DFT results

TiGe, (001)-oriented film, ~9 Å thick, outermost Ti replaced by Si by r2SCAN => density of states within about 0.2 eV of the Fermi energy 0.500 states/eV per atom
(10-10) Rh2V3Ta3 surface (R32, no. 155), 4.0 Å thick layer by optB88-vdW => density of states within about 0.2 eV of the Fermi energy 1.108 states/eV per atom